r2SCAN+rVV10 run on Cl-terminated Si(001)-(2×1) under −1.5% biaxial strain, reaction SiCl2(g) + Cl* → SiCl3* (insertion in a surface bond) at a surface Si atom, cell cross-section 2.29 nm² parallel to the surface finished: transition-state interatomic distance of the Si–Si bond made in the reaction = 2.72 Å, TS distance between the Si and Cl atoms that become bonded = 2.47 Å, transition-state interatomic distance of the Si–Cl bond broken in the reaction = 2.23 Å, lower bound on ν_imag at the transition state = 96 cm^-1